Formula	Space group	System	Method	Remark	Result
HfWC	-	(11-20) surface slab, ~8 Å thick	r²SCAN	-	work function Φ 3.5 eV
Ga2AlBN4	Pm	neutral B vacancy, 32-atom cell, from the pure elements	LDA	doubtful: it includes the strain energy of another functional's geometry	formation enthalpy 7.0 eV